DFT results

Calculations on a Pb substitutional on Mo (Pb$_{Mo}$) in 2H-molybdenum disulphide (space group P6$_{3}$/mmc, No. 194) with HSE06 (remark: spin-orbit coupling matters here, and is left out) yield a transition level ε(-2/-1) measured down from the CBM of 0.38 eV. With HSE06, we obtain for N on O's site in amorphous Ga-Zn oxide (Ga:Zn = 1:2) (mean over 3 sites with 2 Ga + 1 Zn around the replaced O) (remark: a learned potential made the glass; not checked against measurements, and a related check on crystals missed; the RPA puts such levels lower in energy) a transition level ε(-1/+1) measured down from the CBM of 1.38 eV. With r2SCAN, we obtain for interstitial O in amorphous InGaZnO4 of low density (5.53 g/cm³) (at a site where it rests at charge 0 as a peroxide ion, with O bonded to Zn at 2.00 Å, In at 2.16 Å, and O bonded to Zn at 2.06 Å, Zn at 2.11 Å, In at 2.28 Å) (remark: a learned potential made the glass; not checked against measurements, and a related check on crystals missed; a single hole may be bound too weakly; one site in one model) a transition level ε(-1/0) measured down from the CBM of 0.54 eV and an acceptor ionization energy (-1/0) of 0.85 eV.